1. Cd3Hg2Se5 (space group I-4m2), +2% uniaxial deformation along [100]: Stillinger-Weber (force field) lowest zone-centre optic mode frequency (negative when imaginary) 43.46 cm-1
2. ZrRh2Au (space group P4/mmm): DFT (PBEsol) Debye temperature from elastic constants 374.9 K
3. Cu5InSb (space group P4/mmm): DFT (PBEsol) lowest zone-centre optic mode frequency (negative when imaginary) 79.32 cm-1
4. ScGaN2 (space group Pmc21), constrained to the ScAlN2 lattice: DSH computed bandgap 2.94 eV
5. Hf2ZrAl6 (space group P6/mmm): MS0 formation energy per atom -0.39 eV per atom
6. CaInLaGa (space group F-43m): DFT (r2SCAN) average volume per atom 27.9 Å³ per atom
7. LiZrBi (space group P4/nmm), constrained to the ScZrBi lattice: HSEsol lowest zone-centre optic mode frequency (negative when imaginary) 54.33 cm-1
8. TiNbVW (space group F-43m), -1.5% (001) biaxial strain: vdW-DF3-opt2 (remark: without LO-TO splitting) highest phonon wavenumber at q = 0 (without LO–TO splitting) 247 cm-1
9. orthorhombic CuGeO3 (space group Pmma): r2SCAN+D3(BJ) (remark: not the ground state) magnetic moment per atom 0.20 μ_B/atom
10. In3PAsSb (space group Cm): DFT (r2SCAN) (remark: doubtful: the gap is so narrow that the bands may be crossed or inverted) computed lowest direct band-gap energy E_dir 0.102 eV
11. CaRu2Ge2 (space group I4/mmm): N12 computed bandgap 0.00 eV
12. CsYSe2 (space group P-3m1): DFT (PBEsol) (remark: without LO-TO splitting) highest phonon wavenumber at q = 0 (without LO–TO splitting) 204 cm-1
13. Zr2WSi2 (space group P4/mbm): PET-OMat-S (machine-learned potential) lowest zone-centre optic mode frequency (negative when imaginary) 104.5 cm-1
14. Lu2PdAg (space group P4/mmm), +0.5% uniaxial deformation along [110]: hybrid DFT (HSE06) energy difference ΔE with respect to the unstrained lattice 0.101 meV per atom, tension-positive uniaxial stress 0.467 GPa
15. Ba2RuGaO6 (space group Fm-3m): DFT (r2SCAN) (remark: not the ground state) CBM effective mass 1.16 mₑ
16. MgHfIrAl (space group F-43m): BEEF-vdW C44 105.2 GPa, median optical transition energy 3.163 eV, Poisson's ratio νH in the Hill approximation 0.313, polycrystalline longitudinal sound velocity 4.635 km s⁻¹, shear sound speed (polycrystalline) 2.418 km s⁻¹, Debye temperature from elastic constants 315.5 K
17. PtCdAg2 (space group P-6m2): DFT (r2SCAN) (remark: doubtful) basal-plane ρe-ph at room temperature 4.877 uOhm cm, e-ph coupling constant 0.261
18. ScIn2N3 (space group Imm2): mTASK computed lowest direct band-gap energy E_dir 2.100 eV
19. Mg2Cd2STe3 (space group Pmm2): r2SCAN-L computed lowest direct band-gap energy E_dir 1.500 eV
20. MgO (space group F-43m): AFQMC atomization energy per atom 5.026 eV per atom [expt.: MgO (phase not stated): cohesive energy = 5.2 eV per atom (atomization enthalpy at 298 K, from measured heats, thermochemical cycle)]
21. MoWSe6 (space group C2/m): hybrid DFT (HSE06) mixing energy relative to WSe3 and MoSe3 in the Im-3 structure 1.493 meV per atom
22. Li3AlP2 (space group Ibam): DFT (PBEsol) bulk elastic modulus 42 GPa
23. CaAu2Ge2 (space group I4/mmm): DFT (PBEsol) formation energy per atom -0.48 eV per atom
24. Pt2PdGa (space group P4/mmm): DFT (PBEsol) (remark: without LO-TO splitting) highest phonon wavenumber at q = 0 (without LO–TO splitting) 224 cm-1